r2SCAN run on V3W4Mo [P4/mmm] finished: interband ε2 at 0.5 eV = 41, interband ε2 at 0.75 eV = 32, interband ε2 at 1 eV = 31, interband ε2 at 1.25 eV = 33, interband ε2 at 1.5 eV = 30, interband ε2 at 2 eV = 25
r2SCAN run on La2Pd3Ge5 [Ibam] finished: interband ε2 at 3 eV = 13, interband ε2 at 5 eV = 8.8
r2SCAN run on SrMgNi2In4 [Amm2] finished: interband ε2 at 0.5 eV = 55, interband ε2 at 0.75 eV = 50, interband ε2 at 1 eV = 34, interband ε2 at 1.25 eV = 28, interband ε2 at 1.5 eV = 22, interband ε2 at 2 eV = 21
r2SCAN run on SrMg2Zn2Ge2 [R-3m] finished: interband ε2 at 3 eV = 23, interband ε2 at 5 eV = 4.9
r2SCAN run on Y5AuZn4 [P4/mmm] finished: interband ε2 at 3 eV = 12, interband ε2 at 5 eV = 4.9
r2SCAN run on BaGaAl3 [I4mm] finished: interband ε2 at 3 eV = 18, interband ε2 at 5 eV = 4.4
r2SCAN run on Sc4Ru2RhIn [R-3m] finished: interband ε2 at 3 eV = 12, interband ε2 at 5 eV = 11
r2SCAN run on HfTaCu [P4/nmm] finished: interband ε2 at 3 eV = 16, interband ε2 at 5 eV = 10
r2SCAN run on Mg4Ga5 [C2/m] finished: interband ε2 at 0.5 eV = 106, interband ε2 at 0.75 eV = 69, interband ε2 at 1 eV = 55, interband ε2 at 1.25 eV = 52, interband ε2 at 1.5 eV = 52, interband ε2 at 2 eV = 39
r2SCAN run on YMoGe [Pnma] finished: interband ε2 at 0.5 eV = 29, interband ε2 at 0.75 eV = 25, interband ε2 at 1 eV = 29, interband ε2 at 1.25 eV = 24, interband ε2 at 1.5 eV = 19, interband ε2 at 2 eV = 21
r2SCAN run on EuRuOsP2 [I-4m2] finished: interband ε2 at 0.5 eV = 30, interband ε2 at 0.75 eV = 29, interband ε2 at 1 eV = 19, interband ε2 at 1.25 eV = 14, interband ε2 at 1.5 eV = 16, interband ε2 at 2 eV = 13
r²SCAN+rVV10 run on Sn2SbSe [P4/mmm] finished: interband ε2 at 0.5 eV = 27, interband ε2 at 0.75 eV = 33, interband ε2 at 1 eV = 43, interband ε2 at 1.25 eV = 53, interband ε2 at 1.5 eV = 58, interband ε2 at 2 eV = 29